Compound & Symmetry & Case & Method & Remark & Result \\
\hline
Si & Fd-3m & fully relaxed (110)[1-10] shear deformation & HSE06 on r²SCAN geometries & the same calculation in r2SCAN missed its lab check; a rough estimate, from a coarse k-mesh & τ$_{ideal}$ (est. at r2SCAN γ$_{peak}$) 10.3 GPa \\
GaN & P6$_3$mc & WZ, (11-22)[-1-123] shear loading, other σ$_{ij}$ = 0 & HSE06 on r²SCAN geometries & the same calculation in r2SCAN missed its lab check & τ$_{ideal}$ (est. at r2SCAN γ$_{peak}$) 21.6 GPa \\
TiN & Fm-3m & relaxed shear on the (110) plane in the [1-10] direction at a fixed hydrostatic pressure of −2 GPa, stress and strain measured from equilibrium at that pressure & r2SCAN & not checked against measurements; in r2SCAN an instability sets in before the peak & theoretical strength in shear τ$_{th}$ (first local maximum of the Cauchy stress) 29.2 GPa; engineering shear strain γ at the ideal shear strength 21 % \\
Cu & Fm-3m & under a constant hydrostatic pressure of 8 GPa, in shear on (111) along [11-2], other stresses relaxed, stress and strain counted from the hydrostatic state & RPBE & not checked against measurements & theoretical strength in shear τ$_{th}$ (first local maximum of the Cauchy stress) 2.31 GPa; engineering shear strain γ at the ideal shear strength 14 % \\
Ir & Fm-3m & in shear on (001) along [100], other stresses relaxed & r2SCAN & this method missed its lab check; in r2SCAN an instability sets in before the peak & theoretical strength in shear τ$_{th}$ (first local maximum of the Cauchy stress) 26.8 GPa; ideal-strength-to-shear-modulus ratio 0.097 \\
Pd & Fm-3m & fully relaxed (111)[1-10] shear deformation & RPBE & the same calculation in r2SCAN missed its lab check & theoretical strength in shear τ$_{th}$ (first local maximum of the Cauchy stress) 2.00 GPa \\
Fe & Im-3m & fully relaxed (112)[-1-11] shear deformation & r2SCAN & the same calculation in PBEsol missed its lab check; functionals differ widely for this metal & theoretical strength in shear τ$_{th}$ (first local maximum of the Cauchy stress) 4.50 GPa \\
ZrB$_2$ & P6/mmm & AlB$_2$-type phase, under pure shear stress on (0001) along [1-100] & RPBE & the same calculation in r2SCAN missed its lab check; in r2SCAN an instability sets in before the peak & theoretical strength in shear τ$_{th}$ (first local maximum of the Cauchy stress) 39.2 GPa \\